## Na₂LiAgBe₄Sb₄ [C2/m, monoclinic]
r²SCAN results
Voigt-Reuss-Hill Poisson ratio ν_VRH: 0.255
longitudinal sound speed in the polycrystalline material: 4.003 km s⁻¹
polycrystalline transverse sound velocity: 2.297 km s⁻¹
Debye temperature Θ_D from the average sound velocity: 274.4 K

## RhPSe [P2₁3, cubic]
r²SCAN results
Voigt-Reuss-Hill Poisson ratio ν_VRH: 0.230
longitudinal sound speed in the polycrystalline material: 6.457 km s⁻¹
polycrystalline transverse sound velocity: 3.822 km s⁻¹
Debye temperature Θ_D from the average sound velocity: 495.4 K

## CoNiAgAl [Pmm2]
PBEsol results
Voigt-Reuss-Hill Poisson ratio ν_VRH: 0.346
longitudinal sound speed in the polycrystalline material: 5.307 km s⁻¹
polycrystalline transverse sound velocity: 2.577 km s⁻¹
Debye temperature Θ_D from the average sound velocity: 369.4 K

## ScPtP [F4̄3m, cubic]
WC results
Voigt-Reuss-Hill Poisson ratio ν_VRH: 0.348
longitudinal sound speed in the polycrystalline material: 4.899 km s⁻¹
polycrystalline transverse sound velocity: 2.367 km s⁻¹
Debye temperature Θ_D from the average sound velocity: 303.4 K

## ZrFe₃Co₂ [Imm2, orthorhombic]
PBEsol results
Voigt-Reuss-Hill Poisson ratio ν_VRH: 0.307
longitudinal sound speed in the polycrystalline material: 5.907 km s⁻¹
polycrystalline transverse sound velocity: 3.119 km s⁻¹
Debye temperature Θ_D from the average sound velocity: 447.8 K

## ScPdNi₄ [F4̄3m, cubic]
HSE06 results
Voigt-Reuss-Hill Poisson ratio ν_VRH: 0.294
longitudinal sound speed in the polycrystalline material: 5.789 km s⁻¹
polycrystalline transverse sound velocity: 3.126 km s⁻¹
Debye temperature Θ_D from the average sound velocity: 446.1 K

## Hf₃TiCN₃ [Pm3̄m, cubic]
PBEsol results
Voigt-Reuss-Hill Poisson ratio ν_VRH: 0.226
longitudinal sound speed in the polycrystalline material: 6.688 km s⁻¹
polycrystalline transverse sound velocity: 3.978 km s⁻¹
Debye temperature Θ_D from the average sound velocity: 587.0 K

## Zr₃TaN [Pm3̄m, cubic]
HSE06 results
Voigt-Reuss-Hill Poisson ratio ν_VRH: 0.252
longitudinal sound speed in the polycrystalline material: 5.844 km s⁻¹
polycrystalline transverse sound velocity: 3.364 km s⁻¹
Debye temperature Θ_D from the average sound velocity: 424.1 K

## Ni₄GaGe₃ [Im3̄m, cubic]
PBEsol results
Voigt-Reuss-Hill Poisson ratio ν_VRH: 0.425
longitudinal sound speed in the polycrystalline material: 4.648 km s⁻¹
polycrystalline transverse sound velocity: 1.680 km s⁻¹
Debye temperature Θ_D from the average sound velocity: 245.8 K

## Cr₆AlGe [Pm3̄, cubic]
HSE06 results
Voigt-Reuss-Hill Poisson ratio ν_VRH: 0.266
longitudinal sound speed in the polycrystalline material: 7.761 km s⁻¹
polycrystalline transverse sound velocity: 4.383 km s⁻¹
Debye temperature Θ_D from the average sound velocity: 642.5 K

## half-Heusler ZrIrAs
r²SCAN results
Voigt-Reuss-Hill Poisson ratio ν_VRH: 0.325
longitudinal sound speed in the polycrystalline material: 5.023 km s⁻¹
polycrystalline transverse sound velocity: 2.561 km s⁻¹
Debye temperature Θ_D from the average sound velocity: 319.2 K

## LaYRhPd [Amm2]
PBEsol results
Voigt-Reuss-Hill Poisson ratio ν_VRH: 0.367
longitudinal sound speed in the polycrystalline material: 3.894 km s⁻¹
polycrystalline transverse sound velocity: 1.787 km s⁻¹
Debye temperature Θ_D from the average sound velocity: 213.4 K